DFT results

We ran ωB97M-V/C-PCM//B3LYP-D4 on the reaction of H₂O with Sn(OH)₃(OSiF₃) in water to give SiF₃(OH) and Sn(OH)₄ (undissociated molecules at 1 mol/L in pure water, no explicit solvent) (remark: checked against only a few measurements) and found that its change in Gibbs energy on reaction at 25 °C is -0.1 kJ mol⁻¹.